{"compound": "NbW2MoS8", "space_group": "Imm2", "system": "-1.5% uniaxial strain along [001]", "method": "PBE+D3(BJ)", "E_strained − E_unstrained [meV atom⁻¹]": 2.823, "uniaxial stress σ (positive in tension) [GPa]": -3.324}
{"compound": "K2Na2OI2", "space_group": "I4/mmm", "method": "GGA-PBEsol", "compression modulus [GPa]": 18}